Calculated properties

TaCoNi2 (space group I-4m2), (100) surface, 3.6 Å film
functional: DFT-HSE06
remark: doubtful: it includes the strain energy of another functional's geometry
E_surf: 2.93 J/m2

CdO, (101) film, about 10 Å thick, with Hg for the outermost Cd
functional: HISS
calculated bandgap energy: 2.89 eV

Ba₃SrCa₂ (space group P4/mmm)
functional: PET-OMat-S (machine-learned potential)
elastic stiffness c44: 11.35 GPa
polycrystalline Poisson's ratio ν (Hill average): 0.274

HfZrSn (space group P31m), sodium-on-hafnium substitution (NaHf), 1-in-9 replacement
functional: DFT-r2SCAN
substitution energy: 1.50 eV

Zr₃IrN (space group Cmcm), neutral missing iridium atom (VIr), 30 atoms per supercell
functional: r²SCAN+SOC
near-Fermi-level density of states (DOS, window half-width ≈ 0.4 eV): 0.605 states/eV per atom

SiGe (space group P-6m2), tin-on-germanium substitution (SnGe) (site 1 of 3), 1-in-24 replacement
functional: DFT-HSE06
remark: doubtful: it includes the strain energy of another functional's geometry
substitution energy: 0.51 eV

MgYAu₂ (space group Fm-3m), indium-on-gold substitution (InAu), 1-in-16 replacement
functional: rVV10
near-Fermi-level density of states (DOS, window half-width ≈ 0.4 eV): 0.527 states/eV per atom

CsInBr₂ (0 0 1) surface (space group C2/c), slab thickness = 10.0 Å
functional: PET-OMAD-S (machine-learned potential)
E_surf: 0.06 J/m2

Mo₂VSe₆ (space group Cm)
functional: PBEsol+DMFT
largest paramagnetic-state d-shell local moment at long times: 0.362 μ_B
max. d-shell μ_inst: 1.840 μ_B
quasiparticle mass renormalisation: 1.274

InGa₆AlSb₈ (space group P1), neutral missing antimony atom (VSb) (site 3 of 8), pure-element reservoirs, 32-atom supercell
functional: DFT (LDA)
remark: doubtful: it includes the strain energy of another functional's geometry
formation enthalpy: 3.04 eV

LaRhAl11 (space group P-1)
functional: DFT-r2SCAN
near-Fermi-level density of states (DOS, window half-width ≈ 0.4 eV): 0.376 states/eV per atom

Ti₂GaN (11-20) surface (space group R3m), slab thickness = 5.9 Å
functional: BEEF-vdW
remark: doubtful: it includes the strain energy of another functional's geometry
E_surf: 2.08 J/m2

Ca4Ir (space group Pm-3m)
functional: AM05
near-Fermi-level density of states (DOS, window half-width ≈ 0.4 eV): 0.657 states/eV per atom

macedonite (PbTiO₃), rhenium-on-lead substitution (RePb), 1-in-8 replacement
functional: optB88-vdW
remark: doubtful: it includes the strain energy of another functional's geometry
substitution energy: 4.14 eV

Ba₂SrCa (space group P4mm)
functional: DFT-r2SCAN
volume per atom: 57.1 Å^3/atom

Ta₂MoSe₄Te₂ (space group P3m1)
functional: r²SCAN+SOC
near-Fermi-level density of states (DOS, window half-width ≈ 0.4 eV): 0.532 states/eV per atom

MoCr4 (space group I4/m), (100) surface, 9.7 Å film
functional: DFT-HSE06
remark: doubtful: it includes the strain energy of another functional's geometry
E_surf: 3.64 J/m2

FeRhPdZn (space group F-43m)
functional: OFR2
near-Fermi-level density of states (DOS, window half-width ≈ 0.2 eV): 0.705 states/eV per atom
average Fermi velocity: 2.683 10⁵ m/s
spin polarisation near the Fermi level: -76.53 %
highest spin moment of any atom: 3.209 μ_B

MgY₄Rh₅ (space group P4/mmm), neutral missing yttrium atom (VY) (14-fold site), 40 atoms per supercell
functional: MS-PBEl
near-Fermi-level density of states (DOS, window half-width ≈ 0.4 eV): 0.444 states/eV per atom

NiAu₂Sn₄ (space group C2/m)
functional: DFT-r2SCAN
unit cell dimension a: 12.73 Å
b: 4.131 Å
lattice constant c: 6.833 Å
ρ_calc: 10.08 g/cm³
average nearest-neighbor distance: 2.659 Å
conventional unit-cell parameter β: 121.8 deg

CoCrP2 (space group P21/m), Fe substituting for Co, 12.5% Fe
functional: DFT-r2SCAN
near-Fermi-level density of states (DOS, window half-width ≈ 0.4 eV): 0.650 states/eV per atom

Hf₂PdNi₃Al₂ (space group P-4m2), iron-on-nickel substitution (FeNi) (site 2 of 3), 1-in-12 replacement
functional: DFT-PBEsol
substitution energy: 0.41 eV

RbLi₂InCl₆ (space group R-3), neutral missing chlorine atom (VCl), pure-element reservoirs, 30-atom supercell
functional: DFT-r2SCAN
formation enthalpy: 3.27 eV

Ag₄Cu (1 0 0) surface (space group P4/nmm), slab thickness = 4.3 Å
functional: DFT-HSE06
remark: doubtful: it includes the strain energy of another functional's geometry
E_surf: 0.97 J/m2

HfTi₂Si₂ (space group P4/mbm), neutral missing titanium atom (VTi), 30 atoms per supercell
functional: DFT-PBEsol
near-Fermi-level density of states (DOS, window half-width ≈ 0.4 eV): 0.731 states/eV per atom

V₂RhPt₃ (space group Pmm2)
functional: r²SCAN+SOC
volume per atom: 14.2 Å^3/atom

BaSrNi₂O₆ (space group P-6m2)
functional: r²SCAN+rVV10
volume per atom: 12.4 Å^3/atom

InGaNSb (1 0 0) surface (space group Pmn2₁), slab thickness = 9.6 Å
functional: HISS
remark: doubtful: this k-mesh is coarse for a metal
valence band maximum below the vacuum level: 5.24 eV

Co₂₁B₆Sn₂ (space group Fm-3m), copper-on-cobalt substitution (CuCo) (12-fold site), 1-in-21 replacement
functional: DFT-PBEsol
near-Fermi-level density of states (DOS, window half-width ≈ 0.4 eV): 1.086 states/eV per atom
spin polarisation near the Fermi level: -40.17 %
total spin moment per cell: 17.76 μ_B
highest spin moment of any atom: 1.209 μ_B

Hf₂TiMoN₂ (0 1 0) surface (space group Amm2), slab thickness = 14.9 Å
functional: HISS
near-Fermi-level density of states (DOS, window half-width ≈ 0.2 eV): 0.361 states/eV per atom

K₄Hf₅O₁₂ (space group P-3m1), neutral missing oxygen atom (VO) (3-fold site), pure-element reservoirs, 42-atom supercell
functional: DFT-HSE06
remark: doubtful: it includes the strain energy of another functional's geometry
formation enthalpy: 6.43 eV

HfZr₂ZnO (space group Cmc2₁)
functional: DFT-PBEsol
formation enthalpy: -1.26 eV per atom